Calculations on the second transition state in the aqueous cleavage of the B-O bond of [B(OH)3-OSiH3]⁻ (a cluster model of borosilicate glass) by HF2⁻ (3 further explicit waters, etchant at 1 mol/L, dissociative path; at this point: B-F forms) with B3LYP-D4/C-PCM (remark: continuum solvation is poor at so high a charge) yield a length of the B–O bond to the leaving group of 3.704 angstrom, an absolute value of the imaginary frequency of 244 cm-1, a length of the forming B–F bond of 1.931 angstrom and an entering group–reaction centre–leaving group angle of 38 °.
Calculations on the second transition state in the aqueous cleavage of the B-O bond of B(OH)2-OB(OH)2 (a cluster model of B2O3) by HF2⁻ (3 further explicit waters, etchant at 1 mol/L, associative path; at this point: B-O breaks and H transfer) with B3LYP-D4/C-PCM yield a length of the B–O bond to the leaving group of 1.987 angstrom and an absolute value of the imaginary frequency of 200 cm-1.
Calculations on the second intermediate in the aqueous cleavage of the B-O bond of B(OH)2-OB(OH)2 (a cluster model of B2O3) by HF with H3O⁺ (3 further explicit waters, etchant at 1 mol/L, its parts already together, associative path; at this point: adduct) with B3LYP-D4/C-PCM yield a length of the B–O bond to the leaving group of 1.556 angstrom, a B–F distance to the incoming group of 1.423 angstrom and an angle θ between the newly formed bond and the bond to the leaving group (LG) of 105 °.
Calculations on the second transition state in the aqueous cleavage of the B-O bond of BF2-OSi(OH)3 (a cluster model of borosilicate glass) by F⁻ (3 further explicit waters, etchant at 1 mol/L, associative path; at this point: H transfer) with B3LYP-D4/C-PCM yield a length of the B–O bond to the leaving group of 1.472 angstrom and an absolute value of the imaginary frequency of 320 cm-1.
Calculations on the first transition state in the aqueous cleavage of the B-O bond of BF2-OSi(OH)3 (a cluster model of borosilicate glass) by HF with H3O⁺ (3 further explicit waters, etchant at 1 mol/L, its parts already together, associative path; at this point: B-F forms and H transfer) with B3LYP-D4/C-PCM yield a length of the B–O bond to the leaving group of 1.347 angstrom, an absolute value of the imaginary frequency of 46 cm-1, a length of the forming B–F bond of 2.301 angstrom and an entering group–reaction centre–leaving group angle of 98 °.
With B3LYP-D4/C-PCM, we obtain for the first transition state in the aqueous cleavage of the B-O bond of [B(OH)3-OSiH3]⁻ (a cluster model of borosilicate glass) by OH⁻ (3 further explicit waters, etchant at 1 mol/L, dissociative path; at this point: B-O breaks) (remark: continuum solvation is poor at so high a charge) a length of the B–O bond to the leaving group of 2.055 angstrom and an absolute value of the imaginary frequency of 259 cm-1.
Calculations on the reactant complex of the gas-phase ligand exchange Rh(acac)(cod) + BH3 → RhH(cod) + BH2OC(CH3)(CHC(CH3)(O)) (singlet; acac: acetylacetonate, cod: 1,5-cyclooctadiene) with ωB97X-D3(BJ) yield a B–O distance (bond formed in the reaction) of 3.09 angstrom and a Mayer bond order of the B–O bond formed in the reaction of 0.00.
Calculations on BBr₃ + CH₃OH → BBr₂OCH₃ + HBr (gas-phase protonolysis) with ωB97X-D3(BJ) yield a length of the newly formed B–O bond in the first product of 1.33 angstrom, a Mayer bond index for the B-O bond formed in the first product of 1.51, a Hirshfeld stockholder charge on the first product's boron atom of 0.17 e, a distance between the newly bonded H and Br atoms in the second product of 1.42 angstrom and a second-product Mayer bond order for the newly created H–Br bond of 0.99.